Calculated properties

DFT-PBE predicts that cesium cadmium nickel fluoride (Cs4CdNi3F12) [R-3m] has a net spin moment of 0.30 μ_B/atom.

revPBE gives MnCo [Pm-3m] a net spin moment of 2.02 μ_B/atom.